DFT results

According to DFT (LDA), wurtzite GaP [P6_3mc] has an elastic constant C33 of 194.7 GPa, an elastic constant C44 of 44.11 GPa, a Poisson's ratio (Hill average) of 0.242, a Vickers hardness (empirical estimate) of 8.160 GPa, a longitudinal speed of sound in a polycrystal of 6.147 km/s and a transverse speed of sound in a polycrystal of 3.585 km/s. When GaP (F-43m) is measured, the Poisson's ratio is 0.31 (single crystal), the Vickers hardness is 9.4 GPa (50 g load), the longitudinal speed of sound is 6.32 km/s (298 K) and the transverse speed of sound is 3.75 km/s.
At the DFT (LDA) level, Ti3WO8 [C2/m] (+2.25% biaxial strain in the (010) plane, other dimensions held) shows a density of states within about 0.4 eV of the Fermi level of 0.479 states/eV per atom and a largest spin moment on one atom of 0.000 μB.
At the PBE+D3(BJ) level, AlScTe3 [P3m1] shows a calculated smallest direct gap of 0.645 eV.
According to DFT-r2SCAN, AuPt [R-3m] (+1.6% biaxial strain in the (0001) plane, other dimensions held) has a density of states within about 0.2 eV of the Fermi level of 0.560 states/eV per atom and a mean Fermi velocity of 6.588 10⁵ m/s.
At the PET-OMAD-S (machine-learned potential) level, ordered Ge0.2Si0.8C [R3m] shows an elastic constant C44 of 142.5 GPa.
At the DFT-PBE level, NiRuGe2 [P2_1] (+1.5% biaxial strain in the (010) plane) (remark: doubtful) shows a density of states within about 0.2 eV of the Fermi level of 0.220 states/eV per atom.
According to DFT-PBE, HoN [Fm-3m] has a net magnetic moment of 2.00 μB/atom. In experiments on HoN (Fm-3m), the saturation moment per atom is 4.6 μB (0 K).
According to DFT (LDA), half-Heusler ZnLiAs has a bulk modulus of 66 GPa.
At the PBE+D3(BJ) level, ordered Mo0.25W0.75S2 [Imm2] (+2.4% uniaxial strain along [001], other dimensions held) shows an energy relative to the unstrained cell of 7.084 meV/atom and a uniaxial stress, positive in tension of 5.490 GPa.
At the GFN1-xTB (tight binding) level, Al3PAs2 [P3m1] shows an elastic constant C44 of 26.39 GPa, a Poisson's ratio (Hill average) of 0.303, a Vickers hardness (empirical estimate) of 4.688 GPa, a longitudinal speed of sound in a polycrystal of 5.708 km/s, a transverse speed of sound in a polycrystal of 3.037 km/s and an elastic Debye temperature of 363.2 K.
At the DFT-PBEsol level, Al3CuNiRu [Cmcm] shows a volume of 12.9 Å³/atom.
At the rSCAN level, gamma-Si3N4 [Fd-3m] (at 15 GPa) shows a calculated band gap of 4.17 eV. In the lab, Si3N4 (c (cubic), Fd-3m) at ambient pressure shows a band gap of 4.8 eV.
According to GFN1-xTB (tight binding), ZrS3 [P2_1/m] (+1% biaxial strain in the (001) plane) (remark: doubtful: it relaxed to a cell whose proportions differ from the given one's by over 8%) has an energy relative to the unstrained cell of 1.304 meV/atom and a mean in-plane stress, positive in tension of 1.082 GPa.
At the r²SCAN+D3(BJ) level, SnZrS3Se [P3m1] shows a volume of 23.6 Å³/atom.
According to DFT-PBEsol, Pt2CoFe3 [P3m1] has a net magnetic moment of 1.73 μB/atom.
According to DFT-PBE, Al4PAsSb2 [P3m1] has a formation energy of -0.30 eV/atom.